compound & space group & functional & energy given off on taking up F2 [eV per molecule] & mass that the first step takes up as F2 [%] \\
\hline
Co3 Fe2 Mn2 Ni1 & No. 123 & r²SCAN & 8.16 & 11.1 \\
kappa-phase Hf$_{9}$Mo$_{4}$B & - & r²SCAN & 10.17 & 24.7 \\
Zr5GaSb3 & P63/mcm & r²SCAN & 9.46 & 25.6 \\